- Ge6PbSe6SnTe2 (space group #6): MACE-MPA-0 (machine-learned potential) (remark: doubtful: the reference from which the result counts may be unsound) mixing enthalpy with respect to R3m SnGe3Se3Te and R3m PbGe3Se3Te 0.711 meV/atom